| compound | symmetry | case | functional | calculated minimum direct band gap [eV] | experimental value |
|---|---|---|---|---|---|
| ordered ZnS₀.₆₂₅Se₀.₃₇₅ | No. 156 | (0001) plane strained biaxially by +3% | PBE+D3(BJ) | 1.336 | - |
| La2O3 | P-3m1 | on the lattice of Nd2O3 | GGA-PBE | 3.882 | La2O3 (C-form, Ia-3): optical gap 5.6 eV (film, onset of strong absorption, UV absorption edge) |